{"formula": "Co4LiZnGe2", "sg": "P4/mmm", "xc": "HSE06", "remark": "doubtful: it includes the strain energy of another functional's geometry", "energy relative to the composition-weighted average of Co2ZnGe and Co2LiGe in their P4/mmm forms [meV atom⁻¹]": -56.53}
{"formula": "Co8LiZn3Ge4", "sg": "No. 139", "xc": "BEEF-vdW", "remark": "doubtful: it includes the strain energy of another functional's geometry", "energy relative to the composition-weighted average of Co2ZnGe and Co2LiGe in their P4/mmm forms [meV atom⁻¹]": -25.20}